| compound | space group | system | lab value | theory | remark | largest local spin magnetic moment μ_spin [Bohr magnetons] |
|---|---|---|---|---|---|---|
| gold | - | (111) surface slab, about 9 Å thick, with Mo for the outermost Au | - | revPBE | - | 0.000 |
| rhombohedral chromium tribromide | - | nanosheet, 2 layers | - | HSEsol | - | 3.110 |
| ordered CrBr1.5Cl1.5 | - | nanosheet | - | PBE+rVV10L+U | - | 3.028 |
| alpha′-CoFe | - | - | ordered moment 3.05 μB (ordered CsCl type, for Fe, approximate) | DFT (PBE) | - | 2.769 |
| VOCl | Pmmn | sheet, 1 layer | - | r2SCAN+D3(BJ) | - | 1.876 |
| Li2NbBiO6 | R3 | Ti substituting for Bi, 1 in 4 | - | PBE+U | - | 0.106 |
| cubic ordered ZnTe0.25Se0.75 | P-43m, No. 215 | In substitutional on Zn, 1 in 16 | - | DFT (PBE) | - | 0.183 |
| YMn2O4 | C2/c | - | - | vdW-DF-cx | not the ground state | 4.543 |
| tetragonal Sr2MnO4(001) surface | I4/mmm, No. 139 | 12.5 Å film | - | DFT (r2SCAN) | not the ground state | 2.765 |
| chromium silicon telluride | - | nanosheet | - | LAK | - | 3.319 |
| trigonal ScInAlN3 | P3m1, No. 156 | neutral Sc vacancy defect, 24-atom cell | - | DFT (r2SCAN) | - | 0.183 |
| Sr2ZrMnO6 | P4/mmm | - | - | DFT (PBEsol) | not the ground state | 2.694 |
| cubic aluminum antimonide | - | neutral Sb vacancy defect, 32-atom cell | - | r2SCAN+D4 | - | 0.053 |
| ZrO2 | Pca21 | N substituting for O (3-fold site), 1 in 16 | - | DFT (r2SCAN) | doubtful: two programs disagree under PBEsol | 0.649 |
| HfVO4 | P-421m | (100) surface, 9.3 Å film | - | DFT (PBEsol) | - | 1.042 |
| monoclinic Sc9Al6CN14 | C2/m, No. 12 | - | - | mBJ | - | 0.377 |